Simulation summary

We ran LDA on Ti2CoGa(110) surface (space group P4/mmm, #123) (slab thickness = 3.9 Å) and found that its density of states within about 0.2 eV of the Fermi level is 1.123 states/eV per atom.
When GdRuSi(100) surface (space group P4/nmm, #129) (slab thickness = 10.4 Å) is calculated with MACE-MPA-0 (machine-learned potential), the surface energy is 1.6 J/m2.